According to SevenNet-l3i5 (machine-learned potential), Bi2 In1 Tl1 (space group #156) has a formation energy of 0.10 eV atom⁻¹. According to DFT-PBE, Fe4 Ga2 Nb1 Ta1 (space group #166) has a formation energy of -0.30 eV atom⁻¹. At the PET-OMAD-S (machine-learned potential) level, GeSnC (space group P3m1) shows a formation energy of 0.62 eV atom⁻¹. According to DFT-PBE, C4 Mg1 Os2 V1 (space group #99) has a formation energy of 0.59 eV atom⁻¹. According to revPBE, C1 Ge5 Hf1 Si5 (space group #8) has a formation energy of 0.10 eV atom⁻¹. At the DFT-PBE level, La1 Ni6 Sn6 (space group #191) shows a formation energy of -0.26 eV atom⁻¹. According to DFT-PBEsol, Ge7 Ta6 W1 (space group #12) has a formation energy of 0.00 eV atom⁻¹. At the r2SCAN+D3(BJ) level, S4 Sn1 W1 (space group #187) shows a formation energy of -0.53 eV atom⁻¹. According to PET-MAD-S 1.6 (machine-learned potential), As3 Ga5 P1 Sb1 (space group #8) has a formation energy of -0.40 eV atom⁻¹. At the MACE-MPA-0 (machine-learned potential) level, Br1 N1 Ti2 (space group #25) shows a formation energy of -0.81 eV atom⁻¹. At the MACE-MPA-0+D3(BJ) (machine-learned potential) level, O4 Si1 Sn1 (space group #4) shows a formation energy of -2.22 eV atom⁻¹. According to r2SCAN+rVV10, InGaTe2 (space group P63mc) has a formation energy of -0.40 eV atom⁻¹. At the PET-OMat-S (machine-learned potential) level, Cd4 S1 Se1 Te2 (space group #6) (remark: doubtful: it includes the strain energy of another functional's geometry) shows a formation energy of -0.36 eV atom⁻¹. According to DFT-PBEsol, F5 Li3 Na2 (space group #139) has a formation energy of -2.81 eV atom⁻¹. At the DFT (LDA) level, Ca1 Mo1 O6 Sr2 (space group #225) shows a formation energy of -3.13 eV atom⁻¹. At the DFT (LDA) level, BiScSb2Te6 (space group R3m) shows a formation energy of -0.42 eV atom⁻¹.